{"compound": "AlAs3B2InP", "space_group": "Cm, no. 8", "method": "HSE06", "remark": "doubtful: the cell and its end members may not have kept one structure", "energy of mixing from In2B2PAs3 and Al2B2PAs3 in the Cm structure [meV/atom]": -4.683}